According to LAK + Boltzmann transport, the (100) surface of body-centered cubic tungsten with 8.1 carbon atoms per square nanometer randomly deposited and then annealed (arithmetic mean, n = 2 samples, simulation cell 161 Å² in area) (remark: the same calculation in r2SCAN missed its lab check; the bare face reconstructs in this cell) has a surface diffuseness 1 − p (0 = fully specular) of 0.834 and a one surface's contribution to (ρ − ρ_0)d in a thick film of 19.12 μΩ cm nm.

At the r2SCAN + Boltzmann transport level, fcc Ir(111) with 3.9 Cl atoms per nm², deposited at random and annealed (mean of 2 samples, 102 Å² surface cell) (remark: this method missed its lab check) shows a surface diffuseness 1 − p (0 = fully specular) of 0.889 and a one surface's contribution to (ρ − ρ_0)d in a thick film of 5.21 μΩ cm nm.

According to LAK + Boltzmann transport, flat, uncovered fcc-Cu(310) surface without adsorbates ((1×1) slab) (remark: the same calculation in r2SCAN missed its lab check) has a surface diffuseness 1 − p (0 = fully specular) of 0.499, a Δρ·d per surface, thick-film limit, averaged over current directions of 6.16 μΩ cm nm, a (ρ − ρ_bulk)·d per surface of a thick film, current parallel to [001] of 6.35 μΩ cm nm, a (ρ − ρ_bulk)·d per surface of a thick film, current parallel to [1-30] of 5.98 μΩ cm nm, a drift-momentum loss fraction 1 − p on electron scattering, as calculated before relaxation (specular = 0) of 0.505 and a resistivity size-effect coefficient per surface, Δρ × t, thick-film limit, diffuse limit (p = 0) of 12.36 μΩ cm nm.

At the r2SCAN + Boltzmann transport level, flat, uncovered fcc-Rh(322) surface without adsorbates ((1×1) slab) (remark: this method missed its lab check) shows a surface diffuseness 1 − p (0 = fully specular) of 0.817, a Δρ·d per surface, thick-film limit, averaged over current directions of 4.46 μΩ cm nm, a (ρ − ρ_bulk)·d per surface of a thick film, current parallel to [01-1] of 3.95 μΩ cm nm, a (ρ − ρ_bulk)·d per surface of a thick film, current parallel to [4-3-3] of 4.97 μΩ cm nm, a drift-momentum loss fraction 1 − p on electron scattering, as calculated before relaxation (specular = 0) of 0.789 and a resistivity size-effect coefficient per surface, Δρ × t, thick-film limit, diffuse limit (p = 0) of 5.46 μΩ cm nm.

At the r2SCAN + Boltzmann transport level, bcc Mo(211) with one adsorbed C atom per cell (146 Å² surface cell) (remark: this method missed its lab check) shows a surface diffuseness 1 − p (0 = fully specular) of 0.599, a Δρ·d per surface, thick-film limit, averaged over current directions of 6.87 μΩ cm nm, a (ρ − ρ_bulk)·d per surface of a thick film, current parallel to [1-1-1] of 5.91 μΩ cm nm, a (ρ − ρ_bulk)·d per surface of a thick film, current parallel to [01-1] of 7.84 μΩ cm nm, a per-defect diffuse scattering cross section of 31.4 Å² and a rise in ρd above the clean-surface value, normalised to one defect per nm² of 3.61 μΩ cm nm.

According to LAK + Boltzmann transport, hcp Ru(11-20) with 7.5 N atoms per nm², deposited at random and annealed (mean of 2 samples, 80 Å² surface cell) (remark: the same calculation in r2SCAN missed its lab check) has a surface diffuseness 1 − p (0 = fully specular) of 0.805, a Δρ·d per surface, thick-film limit, averaged over current directions of 6.18 μΩ cm nm, a (ρ − ρ_bulk)·d per surface of a thick film, current parallel to [0001] of 3.47 μΩ cm nm and a (ρ − ρ_bulk)·d per surface of a thick film, current parallel to [1-100] of 8.89 μΩ cm nm.

According to LAK + Boltzmann transport, CsCl-type RuAl(110) exposed to 8.0 hydrogen atoms per nm², deposited randomly, post-deposition annealed (arithmetic mean, n = 2 samples, simulation cell 101 Å² in area) (remark: the same calculation in r2SCAN missed its lab check on pure metals) has a surface diffuseness 1 − p (0 = fully specular) of 0.556, a Δρ·d per surface, thick-film limit, averaged over current directions of 6.09 μΩ cm nm, a (ρ − ρ_bulk)·d per surface of a thick film, current parallel to [001] of 1.96 μΩ cm nm and a (ρ − ρ_bulk)·d per surface of a thick film, current parallel to [1-10] of 10.22 μΩ cm nm.